{"compound": "Ag4GeSb3Te8", "space_group": "R-3m", "method": "HISS", "density of states within about 0.4 eV of the Fermi level [states/eV per atom]": 0.210}
{"compound": "AlGa2InAs4", "space_group": "No. 6", "system": "V_As^0 (next to 2 Al, 1 Ga and 1 In), cell size N_atoms = 32", "method": "r2SCAN", "remark": "doubtful: the moment doesn't fit the electron count, so bands are partly filled on this k-mesh", "net spin moment of the cell [μB]": 0.832, "largest spin moment on one atom [μB]": 0.067}
{"compound": "Hg2CdS3", "space_group": "No. 119", "method": "r2SCAN", "lattice constant a [Å]": 4.187, "lattice constant c [Å]": 17.68}
{"compound": "ordered Ba0.5Sr0.5", "space_group": "No. 227", "system": "(001) facet, film thickness 9.6 Å", "method": "PBEsol", "remark": "doubtful", "density of states within about 0.2 eV of the Fermi level [states/eV per atom]": 1.461}
{"compound": "ScGe2BiSe5", "space_group": "No. 156", "method": "HSE06", "density of states within about 0.4 eV of the Fermi level [states/eV per atom]": 0.157}
{"compound": "SrLa2SnO6", "space_group": "P21/c", "system": "(001) surface, 12.0 Å film", "method": "N12", "ionization energy [eV]": 4.83}
{"compound": "AcCd2BiO6", "space_group": "R3", "system": "Au substituting for Cd (site 2 of 2), 1 in 6", "method": "HSE06", "calculated gap between filled and empty levels [eV]": 0.000}
{"compound": "Al5Ni2Pt2Rh", "system": "(110)-oriented slab, slab thickness of about 8 Å, surface indexed in the ordered cell", "method": "HSE06", "work function [eV]": 4.84}
{"compound": "Ru2Mo", "system": "(0001)-oriented slab, film thickness ~13 Å", "method": "LDA", "density of states within about 0.2 eV of the Fermi level [states/eV per atom]": 0.992}
{"compound": "Mo3V3Si2", "space_group": "No. 155", "method": "PBEsol", "density of states within about 0.4 eV of the Fermi level [states/eV per atom]": 0.500}
{"compound": "NiLaGe3", "space_group": "No. 107", "system": "(100) facet, film thickness 4.4 Å", "method": "PBEsol", "density of states within about 0.2 eV of the Fermi level [states/eV per atom]": 0.549}
{"compound": "Sn4Ag3AuBa2", "space_group": "No. 115", "system": "In_Au, 1 in every 4 substituted", "method": "r2SCAN+SOC", "density of states within about 0.4 eV of the Fermi level [states/eV per atom]": 0.435}